Simulation summary

formula  symmetry  system  theory  remark  result
Mn2P  I4/mcm  shear strain of +2.4% between the [001] and [110] directions  PET-OMAD-S (machine-learned potential)  -  lowest optical phonon at the zone centre (negative if imaginary) 197.8 cm⁻¹
GaIn3Mg2O8  R-3m  -3.6% (11-20) biaxial strain  r²SCAN  -  lowest optical phonon at the zone centre (negative if imaginary) 82.90 cm⁻¹; mean electronic relative permittivity 3.609; long-wavelength refractive index (mean over directions) 1.900
HgBa2O2Br2  C2/m  +1.2% [001] uniaxial strain  r²SCAN  -  lowest optical phonon at the zone centre (negative if imaginary) 60.85 cm⁻¹; mean electronic relative permittivity 3.609; long-wavelength refractive index (mean over directions) 1.900
Au4Lu  I4/mmm  -  r²SCAN  -  lowest optical phonon at the zone centre (negative if imaginary) -32.95 cm⁻¹
ScPtPd2  P4/mmm  at 15 GPa  PBEsol  -  lowest optical phonon at the zone centre (negative if imaginary) 150.4 cm⁻¹
Pb4S2SeTe  I-4m2  -  LDA  -  lowest optical phonon at the zone centre (negative if imaginary) -43.69 cm⁻¹
PdV8  I4/mmm  at a pressure of 4.5 GPa  PET-OMAD-S (machine-learned potential)  -  lowest optical phonon at the zone centre (negative if imaginary) 131.3 cm⁻¹
LuB6  Pm-3m  -  rev-vdW-DF2  -  lowest optical phonon at the zone centre (negative if imaginary) 190.1 cm⁻¹
Ti2HfS2Se4  P3m1  at the lattice parameters of HfSn2S2Se4  rVV10  -  lowest optical phonon at the zone centre (negative if imaginary) -59.93 cm⁻¹
SnZnNa2Te4  I-4  -  PBEsol  -  lowest optical phonon at the zone centre (negative if imaginary) 26.37 cm⁻¹
NiV  P21/m  +0.8% [010] uniaxial strain  r²SCAN  -  lowest optical phonon at the zone centre (negative if imaginary) 133.8 cm⁻¹
Mn2B2Si  Cmmm  -  LDA  -  lowest optical phonon at the zone centre (negative if imaginary) 189.8 cm⁻¹
Pb3V2NbMg6  C2/m  -  PBEsol  -  lowest optical phonon at the zone centre (negative if imaginary) 60.92 cm⁻¹
GaIn6As3Sb4  Cm  at a pressure of 1 GPa  r²SCAN  -  lowest optical phonon at the zone centre (negative if imaginary) 34.51 cm⁻¹
Bi2TiSc3P2  P3m1  -  PBEsol  -  lowest optical phonon at the zone centre (negative if imaginary) 52.55 cm⁻¹
BaNa2SiTe4  I-42m  -  r²SCAN  doubtful: two programs disagree under PBEsol  lowest optical phonon at the zone centre (negative if imaginary) 43.97 cm⁻¹
Mo2W2GeSi7  P4mm  -  PBEsol  -  lowest optical phonon at the zone centre (negative if imaginary) 86.97 cm⁻¹; resistivity from phonons at 300 K (in the basal plane) 17.13 μΩ cm; resistivity from phonons at 300 K (along c) 11.93 μΩ cm; electron-phonon coupling constant λ 0.095; electrons' mean free path at 300 K 35.10 nm
AlLaCN2O2  P3m1  -  vdW-DF3-opt1  -  lowest optical phonon at the zone centre (negative if imaginary) -168.7 cm⁻¹
ZnO  P3m1  -  r²SCAN  -  lowest optical phonon at the zone centre (negative if imaginary) 49.46 cm⁻¹
VNb3C2N2  P3m1  -  PBEsol  -  lowest optical phonon at the zone centre (negative if imaginary) 114.7 cm⁻¹; resistivity from phonons at 300 K (in the basal plane) 21.61 μΩ cm; resistivity from phonons at 300 K (along c) 54.07 μΩ cm; electron-phonon coupling constant λ 0.431; electrons' mean free path at 300 K 4.474 nm
NaLiZrSe3  C2/m  +1.6% biaxial strain in the (001) plane  r²SCAN  -  lowest optical phonon at the zone centre (negative if imaginary) 65.03 cm⁻¹
Mo3S5Te  P3m1  -  GFN1-xTB (tight binding)  doubtful: it relaxed to a cell whose proportions differ from the given one's by over 8%  lowest optical phonon at the zone centre (negative if imaginary) 26.21 cm⁻¹
Ca2BeSbBi  Cmc21  -  r²SCAN  -  lowest optical phonon at the zone centre (negative if imaginary) 55.87 cm⁻¹; mean lattice thermal conductivity at 300 K 1.825 W/(m K); mean lattice thermal conductivity at 300 K with a single isotope of each element 1.835 W/(m K)
In4N3As  Pmm2  -  HSEsol  -  lowest optical phonon at the zone centre (negative if imaginary) 64.33 cm⁻¹
SrBa2O3  Immm  -  PBEsol  -  lowest optical phonon at the zone centre (negative if imaginary) 72.22 cm⁻¹; mean electronic relative permittivity 4.187; long-wavelength refractive index (mean over directions) 2.046
LiScPb2O6  R3  -  PBEsol  -  lowest optical phonon at the zone centre (negative if imaginary) 118.3 cm⁻¹
CGe3Si  Imm2  -  PET-OMAD-S (machine-learned potential)  -  lowest optical phonon at the zone centre (negative if imaginary) 73.23 cm⁻¹
AgGa4AlTe8  P-42m  -  LDA  -  lowest optical phonon at the zone centre (negative if imaginary) 34.48 cm⁻¹
FeYSi  P4/nmm  -  SevenNet-l3i5 (machine-learned potential)  -  lowest optical phonon at the zone centre (negative if imaginary) 134.8 cm⁻¹
TiBaN2  I-42d  -  PBEsol  -  lowest optical phonon at the zone centre (negative if imaginary) 83.75 cm⁻¹; mean electronic relative permittivity 7.832; long-wavelength refractive index (mean over directions) 2.799
CoMnZrGe  F-43m  -1.5% (001) biaxial strain  PBEsol  -  lowest optical phonon at the zone centre (negative if imaginary) 193.8 cm⁻¹
MgCd4Te5  I-4m2  -3% biaxial strain in the (001) plane  PBEsol  -  lowest optical phonon at the zone centre (negative if imaginary) 26.65 cm⁻¹